rVV10 run on HfSn2S2Se4 (C2/m), sheet, 1 layer finished: electron affinity = 5.79 eV
HISS run on InSe3 (P1), sheet, 2 layers (remark: doubtful) finished: electron affinity = 3.78 eV
DFT (LDA) run on In4AlSb5 (I-4m2), (100) surface, 6.9 Å film finished: electron affinity = 4.65 eV
DFT-HSE06 run on Pb5SnS4Se2(10-10) surface (P-3m1, trigonal), 10.9 Å film finished: electron affinity = 3.81 eV
DFT-r2SCAN run on LaAsS(010) surface (Pnma, orthorhombic), 7.9 Å film finished: electron affinity = 4.27 eV
DFT-r2SCAN run on RbKC2 (Pnma), (010) surface, 5.7 Å film finished: electron affinity = 0.46 eV
r2SCAN+rVV10 run on ordered W0.5Mo0.5O3 (Pm, monoclinic), ultrathin sheet, 2 layers (remark: doubtful) finished: electron affinity = 6.96 eV
DFT-PBEsol run on Cs2SnCl2I2(100) surface (I4/mmm, tetragonal), 13.8 Å film finished: electron affinity = 2.92 eV
rVV10 run on NpO2F2 (R-3m, rhombohedral), ultrathin sheet, 3 layers finished: electron affinity = 7.13 eV
r2SCAN+D3(BJ) run on Ca2MgS3 (Immm), (100) surface, 11.6 Å film finished: electron affinity = 2.43 eV
DFT-r2SCAN run on K2HOBr (P21/m), (010) surface, 8.4 Å film finished: electron affinity = 1.11 eV
DFT-PBEsol run on scandium aluminum nitride (Sc5AlN6) (Cmmm, orthorhombic), (010) facet, 19.8 Å film finished: electron affinity = 3.36 eV
r2SCAN+rVV10 run on SrZnOTe(100) surface (Cmc21, orthorhombic), 10.6 Å film finished: electron affinity = 2.57 eV
r2SCAN+D3(BJ) run on WMoS3Te (Pm), sheet, 1 layer (remark: doubtful) finished: electron affinity = 3.57 eV
DFT-HSE06 run on francium indium oxide (FrInO2) (I-42d, tetragonal), (110) facet, 20.2 Å film (remark: doubtful: the cell may not be fully relaxed) finished: electron affinity = 2.49 eV
DFT-HSE06 run on ordered Ga0.2Al0.8P0.8As0.2(010) surface (Cm, monoclinic), 7.8 Å film finished: electron affinity = 4.08 eV